Calculated properties

Calculations on a neutral vacancy on the O sublattice (site 1 of 2) in Sc₂InAlO₆ [No. 146] (40-atom supercell, referenced to the pure elements) with DFT-LDA (remark: doubtful: it includes the strain energy of another functional's geometry) yield a defect formation enthalpy ΔHf of 6.20 eV. With optB86b-vdW, we obtain for a neutral vacancy on the Ni sublattice in CoNiSi₄ [No. 123] (24-atom supercell, referenced to the pure elements) (remark: doubtful: it includes the strain energy of another functional's geometry) a defect formation enthalpy ΔHf of 2.40 eV. Calculations on a neutral As vacancy (next to 1 Ga and 3 In) in In3GaP2As2 [Pm] (32-atom cell, from the pure elements) with MACE-MPA-0 (machine-learned potential) yield a defect formation enthalpy ΔHf of 1.56 eV. With PBE+D3(BJ), we obtain for a neutral vacancy on the Al sublattice (next to 4 As) in Al₃As₂Sb [No. 156] (24-atom supercell, referenced to the pure elements) (remark: doubtful) a defect formation enthalpy ΔHf of 3.27 eV. Calculations on a neutral vacancy on the Si sublattice (site 1 of 2) in Pt₈GeSi₃ [No. 10] (24-atom supercell, referenced to the pure elements) with PET-OMat-S (machine-learned potential) yield a defect formation enthalpy ΔHf of 2.53 eV. Calculations on a neutral H interstitial in MgZnO2 [R-3m] (28-atom cell, from the pure elements) with DFT (PBEsol) yield a defect formation enthalpy ΔHf of 2.71 eV. Calculations on neutral vanadium on the Co site in V₃Co [No. 223] (32-atom cell, Co-rich growth conditions) with DFT (PBE) (remark: doubtful: it includes the strain energy of another functional's geometry) yield a defect formation enthalpy ΔHf of 1.32 eV. Calculations on neutral Nb on the Mo site in NbMoB₄ [No. 47] (24-atom supercell, referenced to the pure elements) with DFT (PBEsol) yield a defect formation enthalpy ΔHf of -1.30 eV. Calculations on a neutral vacancy on the Se sublattice (site 2 of 4) in WMoS₂Se₂ [No. 156] (36-atom supercell, referenced to the pure elements) with PBE+D3(BJ) yield a defect formation enthalpy ΔHf of 2.82 eV. With WC, we obtain for a neutral vacancy on the P sublattice in In₄As₃P [No. 215] (32-atom supercell, referenced to the pure elements) (remark: doubtful: it includes the strain energy of another functional's geometry) a defect formation enthalpy ΔHf of 2.50 eV. Calculations on neutral Cd on the Sn site (site 3 of 5) in CdSn₅S₆ [No. 6] (24-atom supercell, referenced to the pure elements) with optB86b-vdW (remark: doubtful: it includes the strain energy of another functional's geometry) yield a defect formation enthalpy ΔHf of 0.50 eV. Calculations on a neutral vacancy on the As sublattice (site 1 of 3) in magnesium arsenide [No. 137] (40-atom cell, Mg-rich growth conditions) with AM05 (remark: doubtful: it includes the strain energy of another functional's geometry) yield a defect formation enthalpy ΔHf of 2.20 eV. With r2SCAN meta-GGA, we obtain for a neutral vacancy on the Ga sublattice (site 1 of 4) in Ga₄AlAs₂Sb₃ [No. 160] (30-atom supercell, referenced to the pure elements) (remark: doubtful: it includes the strain energy of another functional's geometry) a defect formation enthalpy ΔHf of 3.15 eV. Calculations on neutral Ge on the Sn site (4-fold site) in GeSn₅N₈ [No. 216] (28-atom supercell, referenced to the pure elements) with PBE+D3 (remark: doubtful: it includes the strain energy of another functional's geometry) yield a defect formation enthalpy ΔHf of -0.06 eV. With r2SCAN meta-GGA, we obtain for a neutral Ge vacancy (site 2 of 2) in ScGe2SbTe5 [P3m1] (36-atom cell, from the pure elements) (remark: doubtful: it includes the strain energy of another functional's geometry) a defect formation enthalpy ΔHf of 0.29 eV. With PET-OMat-S (machine-learned potential), we obtain for a neutral Ga-on-As antisite (next to 3 Ga and 1 In) in In2GaPAs2 [P3m1] (24-atom cell, from the pure elements) a defect formation enthalpy ΔHf of 1.67 eV.